| Crystal | Case | Functional | Remark | Ferroelectric modulation of the electron barrier height (polarisation away from minus towards the electrode) [eV] |
|---|---|---|---|---|
| short-circuited TiN(111)/Hf0.5Zr0.5O2(001)/TiN(111) capacitor with a polar Pca2_1 film and Ti-terminated electrodes | 8 cation planes thick, ordered alloy, rock-salt TiN strained to fit the film, single domain, polarization counted from cubic fluorite, with Al in place of all the outermost cations and 1/2 O removed for each outermost cation at its top interface, at the bottom electrode | RPBE on r2SCAN+rVV10 geometries | the same calculation in r2SCAN+rVV10 missed its lab check; an interface reacted; includes any change in the interface's bonding | 0.47 |